Simulation summary

Calculations on an O atom (neighbours Zn at 1.96 Å (which has 4 O), In at 2.18 Å (5 O), In at 2.19 Å (6 O), In at 2.20 Å (5 O); 2.42 Å from the defect) at an O vacancy (charge +2; the missing O was bonded to 2 In and 2 Zn; nearest metals Zn at 2.1 Å, In at 2.4 Å, Zn at 2.5 Å, In at 2.7 Å and In at 3.2 Å) in In-Zn-O in the amorphous phase (In:Zn at. ratio 2:1) with r2SCAN ΔSCF (remark: not checked against measurements; a learned potential made the glass; without the cell's charged background, about 0.2 eV higher per unit of positive charge) yield a core-level O 1s binding-energy shift (relative to its element's mean in the defect-free film) of 0.17 eV.
With LAK ΔSCF on r2SCAN geometries, we obtain for an O atom (neighbours Ga at 1.90 Å (which has 4 O), Zn at 1.94 Å (4 O), Ga at 2.06 Å (5 O), In at 2.41 Å (5 O)) in amorphous phase of In-Ga-Zn-O with 1:1:2 cation stoichiometry (defect-free quenched configuration #8) (remark: not checked against measurements; a learned potential made the glass) a core-level O 1s binding-energy shift (relative to its element's mean in the defect-free film) of 0.26 eV.
With PBEsol ΔSCF on r2SCAN geometries, we obtain for Sr on Hf's site next to interstitial F in monoclinic HfO2 (P21/c) (charge -3, atom: O with 3 Hf at 1.97 to 2.85 Å, 1 O at 2.39 Å, 1 F at 2.41 Å and 1 Sr at 2.41 Å, 2.4 Å from the defect) (remark: such values missed their lab check) a core-level O 1s binding-energy shift (relative to the same site in the perfect crystal) of -1.43 eV and a core-level O 1s binding-energy shift (relative to the mean over O's sites in the perfect crystal) of -1.67 eV.
With PBEsol ΔSCF on r2SCAN+rVV10 geometries, we obtain for a surface O atom (bonded to 3 La, and to B of the adsorbate; 0.8 Å below the adsorbate-free surface's top heavy atom) beside reacted B2H6 (rearranged) on hydroxylated (0001) surface of hexagonal La₂O₃ with 10.0 OH groups per nm² (surface coverage 0.83 nm⁻²) (remark: its lab check passed, but had no case like this; one of several forms of this termination; the surface is metastable, as it has a lower form; the substrate's O line converged slowly; other products may be lower; a little less sure, as it converged slowly) a core-level O 1s binding-energy shift (relative to the substrate's own line) of 1.62 eV.